Computed values

CsFeS2O8 in P-3 by LDA+U (remark: not the ground state) → computed max. energy gap near E_F 2.514 eV, computed highest occupied to lowest unoccupied eigenvalue gap 2.236 eV
pyrite-type PdN2 in Pa-3, V substituting for Pd, 1 in 16 by r2SCAN+D3(BJ) (remark: doubtful) → substitution energy E_sub -1.50 eV
ZnMoF6 in C2/m, isolated sheet, 1-layer-thick film by rVV10 → maximum site-projected spin moment 1.248 Bohr magnetons
NaAuI4O12 in P1, Zr substituting for I (site 2 of 4), 1 in 8 by r²SCAN → total spin moment m_s of the cell 1 Bohr magnetons, maximum site-projected spin moment 0.283 Bohr magnetons